DFT results

We ran HSE06 at r2SCAN's lattice on a substitutional nitrogen impurity at the oxygen site complexed with a substitutional zirconium impurity at the scandium site in cubic Sc₂O₃ in Ia3̄, no. 206 (defect charge 0, C1 point symmetry) and found that its d(N–Zr) at the defect is 2.016 Å.